Compound & Symmetry & Functional & Remark & Enthalpy of formation [eV per atom] & measured \\
\hline
Cr$_{3}$C$_{2}$ & P4/mbm & TM & doubtful: it includes the strain energy of another functional's geometry & 0.1 & Cr3C2 (Pnma): formation enthalpy = -85.35 kJ/mol, or -0.1769 eV/atom \\